DFT results

When WZrNa$_{2}$S$_{4}$ in P$\bar{6}$m2, #187 is calculated with PBEsol, the density of states N(E) averaged over approximately E$_{F}$ ± 0.2 eV is 0.721 states/eV per atom.

When InCdHg$_{4}$Sr$_{2}$ in R$\bar{3}$m, #166 is calculated with PBEsol, the density of states N(E) averaged over approximately E$_{F}$ ± 0.2 eV is 0.421 states/eV per atom.

We ran LDA on Pt3Al in Pm-3m and found that its density of states N(E) averaged over approximately E$_{F}$ ± 0.2 eV is 0.644 states/eV per atom and its mean Fermi velocity ⟨v$_{F}$⟩ is 3.935 10⁵ m/s.

When Mo$_{2}$NbCN$_{2}$ in P$\bar{6}$m2, #187 ((11$\bar{2}$0)-plane biaxial strain: +1%) is calculated with LDA, the density of states N(E) averaged over approximately E$_{F}$ ± 0.2 eV is 0.298 states/eV per atom.

When TaNb2N3 in Cm (-2.4% biaxial strain in the (001) plane, other dimensions held) is calculated with r2SCAN, the density of states N(E) averaged over approximately E$_{F}$ ± 0.2 eV is 0.061 states/eV per atom, the strain energy E$_{s}$ is 35.37 meV per atom and the mean in-plane stress (negative in compression) is -22.64 GPa.

We ran PBE on Au$_{5}$Pt$_{3}$ in P4mm, #99 and found that its density of states N(E) averaged over approximately E$_{F}$ ± 0.2 eV is 0.659 states/eV per atom.

When Al$_{2}$AgNi in R$\bar{3}$m, #166 is calculated with WC (remark: doubtful), the density of states N(E) averaged over approximately E$_{F}$ ± 0.2 eV is 0.355 states/eV per atom.

When PtIrGeSi in Pmn21 is calculated with PBEsol, the density of states N(E) averaged over approximately E$_{F}$ ± 0.2 eV is 0.142 states/eV per atom.

When 3R β-In$_{2}$Se$_{3}$ is calculated with optB88-vdW (remark: doubtful), the density of states N(E) averaged over approximately E$_{F}$ ± 0.2 eV is 0.107 states/eV per atom.

When FeCo in R$\bar{3}$m, #166 is calculated with PBE+rVV10L, the density of states N(E) averaged over approximately E$_{F}$ ± 0.2 eV is 1.092 states/eV per atom, the mean Fermi velocity ⟨v$_{F}$⟩ is 2.870 10⁵ m/s, the spin polarisation near the Fermi level is -66.60 % and the largest on-site spin moment is 2.519 Bohr magnetons. In the lab, FeCo (Pm-3m) shows an ordered moment of 2.9 μB (for Fe, ordered alloy, neutron diffraction and magnetometer).

We ran PBEsol on cubic WC and found that its density of states N(E) averaged over approximately E$_{F}$ ± 0.2 eV is 0.536 states/eV per atom.

When MoPt2-type VPt2 in Immm is calculated with PBE, the density of states N(E) averaged over approximately E$_{F}$ ± 0.2 eV is 0.677 states/eV per atom and the mean Fermi velocity ⟨v$_{F}$⟩ is 4.699 10⁵ m/s.

We ran PBE on Fe2Co3Ni3 in P-4m2 and found that its density of states N(E) averaged over approximately E$_{F}$ ± 0.2 eV is 0.773 states/eV per atom, its spin polarisation near the Fermi level is -60.86 % and its largest on-site spin moment is 2.818 Bohr magnetons.

We ran PBE+D3(BJ) on TiSSe in P3m1, #156 and found that its density of states N(E) averaged over approximately E$_{F}$ ± 0.2 eV is 0.252 states/eV per atom and its mean Fermi velocity ⟨v$_{F}$⟩ is 3.672 10⁵ m/s.

We ran AM05 on CaF2-type NiSi$_{2}$ ((001) biaxial strain, ε$_{∥}$ = +3%, ε$_{⊥}$ = 0) and found that its density of states N(E) averaged over approximately E$_{F}$ ± 0.2 eV is 0.310 states/eV per atom, its mean Fermi velocity ⟨v$_{F}$⟩ is 6.837 10⁵ m/s, its strain energy E$_{s}$ is 23.28 meV per atom and its mean in-plane stress (negative in compression) is 8.791 GPa.

When MoHfCN in P3m1, #156 is calculated with rev-vdW-DF2, the density of states N(E) averaged over approximately E$_{F}$ ± 0.2 eV is 0.826 states/eV per atom and the mean Fermi velocity ⟨v$_{F}$⟩ is 2.792 10⁵ m/s.

We ran PBEsol on ScLa$_{3}$N in Pm$\bar{3}$m, #221 and found that its density of states N(E) averaged over approximately E$_{F}$ ± 0.2 eV is 1.106 states/eV per atom.

We ran PBEsol on InN in P-6m2 (started as WC type) and found that its density of states N(E) averaged over approximately E$_{F}$ ± 0.2 eV is 0.181 states/eV per atom and its mean Fermi velocity ⟨v$_{F}$⟩ is 4.010 10⁵ m/s.

We ran r2SCAN+rVV10 on AlB3N2P2 in P3m1 and found that its density of states N(E) averaged over approximately E$_{F}$ ± 0.2 eV is 0.153 states/eV per atom.

We ran MS2 on WNbS$_{2}$Se$_{2}$ in P3m1, #156 ((0001)-plane biaxial strain: -2.4%) and found that its density of states N(E) averaged over approximately E$_{F}$ ± 0.2 eV is 0.443 states/eV per atom.

We ran SCAN on NaCuAs in P63/mmc (on the lattice of NaAgAs) (remark: doubtful) and found that its density of states N(E) averaged over approximately E$_{F}$ ± 0.2 eV is 0.436 states/eV per atom.

We ran PBE on Al$_{5}$Ni$_{2}$IrRu$_{2}$ in P4mm, #99 ((001) biaxial strain, ε$_{∥}$ = +2.25%, ε$_{⊥}$ = 0) and found that its density of states N(E) averaged over approximately E$_{F}$ ± 0.2 eV is 0.459 states/eV per atom.

When CsCl-type AlNi ([110], [001] shear strain component = +3%) is calculated with PBE, the density of states N(E) averaged over approximately E$_{F}$ ± 0.2 eV is 0.416 states/eV per atom, the mean Fermi velocity ⟨v$_{F}$⟩ is 7.267 10⁵ m/s, the strain energy E$_{s}$ is 4.014 meV per atom and the tangential stress is 3.638 GPa.

When Al$_{4}$Mo$_{3}$Ti$_{3}$ in Amm2, #38 ([001], [100] shear strain component = +2.25%) is calculated with optB88-vdW, the density of states N(E) averaged over approximately E$_{F}$ ± 0.2 eV is 0.465 states/eV per atom, the strain energy E$_{s}$ is 2.821 meV per atom and the tangential stress is 2.539 GPa.